First-principles data

According to transition-state theory on HSE06-D3(BJ)//r2SCAN+rVV10 (no better than guessing on published processes), the initial uptake of bis(2,4-dimethylpentadienyl)ruthenium with no inhibitor on H-terminated Si(100)-(2×1) (one H per dimer atom) vs. a-SiO2 (4.1 OH/nm²) (partial pressure of the precursor: 10 Pa) (remark: r2SCAN+rVV10 missed its lab check on sticking probabilities; first steps on ideal surfaces, not a film's selectivity; one patch of a glass that a learned potential made; the slab has a lower form; this approach missed its lab check on selectivity; uptake on H-terminated Si may be too low; uptake on SiO2 is rough) has a log10 uptake selectivity (rate on H-terminated Si over rate on SiO2) at 250 °C of -3.2 and a log10 uptake selectivity (rate on H-terminated Si over rate on SiO2) at 350 °C of -2.5.